Simulation summary

BeCdHg2Te4 (P-42m) / DFT (r2SCAN) / m_e*: 0.07 m0
Au2CdSiTe4 (I-42m) / hybrid DFT (HSE06) / m_e*: 0.04 m0